First-principles data

According to r2SCAN meta-GGA, a (11-20)-oriented surface of GaIn2PAs2 [P3m1] (8.4 Å film) has an electron affinity of 3.95 eV.

According to optB88-vdW, a (100)-oriented surface of anatase TiO2 (5.7 Å film) has an electron affinity of 5.08 eV. Measurements on TiO2 (anatase, I41/amd) find an electron affinity of 4.1 eV (conduction band minimum relative to vacuum).

According to DFT-LDA, a (001)-oriented surface of rock-salt PbTe (13.1 Å film) has an electron affinity of 3.90 eV. As measured, PbTe (Fm-3m) has an electron affinity of 4.6 eV.

According to DFT-LDA, a (11-20)-oriented surface of ordered In0.4Al0.6P0.4As0.6 [R3m] (4.0 Å film) has an electron affinity of 3.95 eV.

According to DFT (PBE), a (0001)-cut slab of Mg2CaSb2 (about 8 Å thick) has an electron affinity of 2.49 eV.

According to DFT-LDA, a sheet of SbScSeTe2 [R3m] (1 layer) (remark: doubtful) has an electron affinity of 3.59 eV.

According to DFT (PBE), the (010) surface of HfSnO4 [P21/m] (6.9 Å film) has an electron affinity of 4.09 eV.

According to DFT (PBE), a (11-20)-oriented surface of AlH3 [R-3c] (6.7 Å film) has an electron affinity of 4.23 eV.